First-principles data

Crystal & Symmetry & System & Method & Remark & Result \\
\hline
cubic SnFe$_{2}$Ti & Fm$\bar{3}$m & on the lattice of TiRu2Sn & LDA & - & N(E) within ~0.2 eV of E$_{F}$ 0.382 states/eV per atom; average electron speed at the Fermi level 1.458 10⁵ m/s; largest on-site spin moment 0.001 μB \\
CdZn4S3Te2 & R3m & -1.5% biaxial strain in the (11-20) plane & GGA-PBEsol & - & lowest zone-center optical phonon frequency (negative if imaginary) 25.31 cm^-1 \\
tetragonal FeWV$_{2}$Ta$_{2}$ & P4mm & - & GGA-PBEsol & - & polycrystalline shear wave velocity 2.336 km s⁻¹; Debye temperature Θ$_{D}$ from the average sound velocity 321.1 K \\
tetragonal palladium(II) selenide (PdSe) & P4$_{2}$/mmc & at 3 GPa & r²SCAN & - & N(E) within ~0.2 eV of E$_{F}$ 0.263 states/eV per atom; average electron speed at the Fermi level 2.538 10⁵ m/s \\
trigonal ZnRbNaS$_{2}$ & P3m1 & - & PET-OMat-S (machine-learned potential) & - & average volume per atom 27.0 Å³/atom \\
cubic ordered Mg$_{0.25}$Zn$_{0.75}$S & P$\bar{4}$3m & - & GGA-PBEsol & doubtful: two programs disagree under PBEsol & lowest zone-center optical phonon frequency (negative if imaginary) 73.61 cm^-1 \\
monoclinic ZnAg$_{2}$SiS$_{3}$Se & Cm & - & DSH & - & computed energy gap 2.25 eV \\
rhombohedral AuBa$_{2}$O$_{2}$Br & R$\bar{3}$m & - & GGA-PBEsol & - & bulk modulus B$_{0}$ 46 GPa \\
K3Bi3Te2SSe3 & Cm & - & PET-OMat-S (machine-learned potential) & - & formation energy per atom -0.72 eV/atom \\
monoclinic ZnPb$_{5}$S$_{5}$Te & Cm & - & r²SCAN & without LO-TO splitting & ω$_{max}$(Γ) 312 cm^-1 \\
monoclinic SnThLi$_{2}$Se$_{4}$ & P2/m & - & GGA-PBEsol & doubtful & hole effective mass (harmonic mean over directions) 0.291 m0 \\
rhombohedral Fe$_{3}$VZr$_{2}$ & R$\bar{3}$m & - & GGA-PBEsol & - & formation energy per atom -0.30 eV/atom \\